Calculated properties

Al₃Ir intermetallic (space group P6₃/mmc), freestanding (0001) thin film (t = 0.77 nm), 6 atomic planes thick, aluminum outermost on each side, initially 1.32 Å from the aluminum–iridium plane beneath by RPBE on rescaled r²SCAN geometries (remark: not checked against measurements) -> excess energy over the bulk crystal (0 K) 0.325 eV/atom, excess energy per nominal surface area (0 K) 1.29 J/m²
C diffusion along the Σ5 (001) twist grain boundary in bcc Mo by RPBE (remark: the same calculation in r2SCAN missed its lab check) -> segregation energy from its most stable site in bulk Mo (negative if bound) -2.69 eV
In-Ga-Zn oxide (amorphous, 1:1:4 metal atomic ratio), O atom (bonded to 1 In, 1 Ga and 2 Zn at 1.88 to 2.35 Å), quenched structure 6, no defects by LAK on r²SCAN geometries (remark: such values missed their lab check; a learned potential made the glass; the sign means little, as η is near 1) -> quadrupole coupling C_Q of ¹⁷O 2.94 MHz
m-HfO₂, technetium dopant on a hafnium site, charge -1, spin 1, about C1 symmetry, nucleus: O with 2 Hf at 2.03 to 2.10 Å and 1 Tc at 2.09 Å, 2.09 Å from the atom with the most spin by DD-PBE0 on HSE06 geometries -> isotropic ¹⁷O hyperfine coupling a 2.23 MHz, axial ¹⁷O hyperfine coupling b (A∥ = a + 2b) -2.58 MHz, quadrupole coupling eQVzz/h of ¹⁷O -2.92 MHz, net spin on the atom (in its Voronoi cell) 0.040 electrons
reaction Pt(CH3)3(Cp)* → Pt(CH3)2(Cp)* + CH3* on Si-terminated PtSi(011) (axes b < a < c) precovered with 3.8 CH3 per nm², cell cross-section 1.58 nm^2 by rev-vdW-DF2 (remark: the saddle is mainly another motion than the bond's breaking) -> Pt-C distance in the transition state (breaking bond) 2.24 Å, magnitude of the transition state's imaginary frequency (rigid slab) 20 cm-1, net Bader charge on the adsorbate in the transition state -0.57 e, zero-point correction to the forward barrier -0.05 eV
W(110)/amorphous Al₂O₃/W(110) with an excess of 6.2 O atoms nm⁻², Al atom (bonded to 4 O at 1.75 to 1.91 Å and 1 F at 1.81 Å; bonded to the added F; 3.0 Å into the amorphous Al2O3 from the electrode's outer plane) at F on O's site (1.8 Å into the amorphous Al2O3 from the electrode's outer plane) in a stack by PBEsol ΔSCF on r²SCAN geometries (remark: atoms' shifts narrowly missed their lab check; one small model of the interface; the stack has a lower, rebuilt form; includes a wider rearrangement of the stack; atoms move off their sites; the frozen core made Al's shifts 12% off in test molecules) -> core-level Al 2p binding-energy shift (relative to the same atom without the defect) 0.03 eV, initial-state part of the Al 2p shift (relative to the same atom without the defect) -0.01 eV, final-state (screening) part of the Al 2p shift (relative to the same atom without the defect) 0.04 eV
gallium nitride (GaN), Mg_Ga-Mn_Ga, charge -1, spin 2, about Cs symmetry, nucleus: Ga with 4 N at 1.92 to 1.95 Å, 3.21 Å from the atom with the most spin, mean of 2 alike by HSE06 hybrid DFT -> quadrupole coupling eQVzz/h of ⁶⁹Ga -4.27 MHz, field-gradient asymmetry η 0.35, net spin on the atom (in its Voronoi cell) 0.011 electrons, net s spin on the atom (in its PAW sphere) 0.003 electrons, net p spin on the atom (in its PAW sphere) 0.005 electrons, net d spin on the atom (in its PAW sphere) 0.003 electrons
bare, unpassivated (1̄11) surface of the monoclinic polymorph of ZrO₂, F atom (bonded to S; one of 5 alike) of intact adsorbed SF6, adsorbate coverage of 0.75 per nm² by r²SCAN+rVV10 -> bond length F-S 1.56 Å, height above the adsorbate-free surface's top heavy atom 3.6 Å
hydroxylated bixbyite In₂O₃(111) (3.4 bridging OH nm⁻²), reaction O-H* + SiH2(NEt2)2 → O-SiH2(NEt2)* + HNEt2 (first ligand exchange), periodic surface cell, 1.78 nm² by HSE06-D3(BJ)//r²SCAN+rVV10 (remark: not checked against measurements) -> reaction energy (from the separated reactants to the separated products) -1.26 eV, reaction energy (from the separated reactants to the separated products, at the best site found) -1.49 eV, reaction energy (from the separated reactants to the adsorbed products, before desorption) -1.51 eV, desorption energy of the gaseous product 0.25 eV
C substituting for Ga near the Si₃N₄/GaN interfaces on both polar faces, 3.7 Å deep in GaN, interface 1, Ga-face (0001) GaN/Si₃N₄ by HSE06 hybrid DFT (remark: one site in one model; shallow levels aren't counted) -> stable charge with the Fermi level at the VBM of GaN 2 e, stable charge with the Fermi level at the CBM of GaN 0.00 e
reactant-side complex in the gas-phase protolytic ligand exchange PtF₆ + (CH₃)₃CNH₂ → Pt((CH₃)₃CNH)F₅ + HF, triplet state by ωB97X-D3(BJ) -> entropy at 298 K and 1 bar relative to the separated reactants -132.2 J/(mol K), total Hirshfeld charge on the first reactant's atoms -0.65 e, net spin population on the first reactant's atoms 1.03
reaction Ir(MeCp)(cod)* → Ir(MeCp)* + cod* on Ir(111) precovered with 5.6 CO per nm², 1.61 nm² cell, cod: 1,5-cyclooctadiene by optB88-vdW//rev-vdW-DF2 (remark: the same calculation in rev-vdW-DF2 missed its lab check on clean surfaces' barriers; a lower path, on which other bonds change too, may exist; DFT didn't follow the whole path) -> activation barrier from the adsorbed reactant 1.90 eV, energy of the transition state relative to the gas-phase reactant 0.55 eV